Simulation summary

r2SCAN+rVV10 run on La2PtTe in R-3m, No. 166 finished: absorption cross section per unit volume of a small sphere in water from 400 to 700 nm = 9.2 μm²/μm³, absorption cross section per unit volume of a small sphere in water from 700 to 1350 nm = 13 μm²/μm³
r²SCAN run on MgNiSi in Pnma, No. 62 finished: elastic stiffness C11 = 198 GPa, elastic stiffness C12 = 41.9 GPa, elastic stiffness C13 = 81.6 GPa, elastic stiffness C22 = 239 GPa, elastic stiffness C23 = 87.7 GPa, elastic stiffness C33 = 204 GPa